Computed values

GGA-PBEsol run on single Rh adatom at an A-type step on Rh(111) with Al in every other edge site (remark: the added element's arrangement is assumed) finished: relative energy of the lower-edge step site (terrace = 0) = -1.449 eV
GGA-PBEsol run on single tungsten adatom at a close-packed step of Cu(100) (remark: the adatom is metastable, as it's lower once it enters or rearranges the surface; functionals disagree on its spin) finished: relative energy of the lower-edge step site (terrace = 0) = -0.815 eV
RPBE run on single Ru adatom at an A step (with a square microfacet), with Ge in every third site of its edge, of Ru(0001) (remark: functionals disagree on its spin; the added element's arrangement is assumed) finished: relative energy of the lower-edge step site (terrace = 0) = -1.009 eV
r²SCAN+rVV10 run on lone iridium adatom at a B step on Ir(111) whose edge has bismuth in every second site (remark: the adatom is metastable, as it's lower once it enters or rearranges the surface; the added element's arrangement is assumed) finished: relative energy of the lower-edge step site (terrace = 0) = -0.920 eV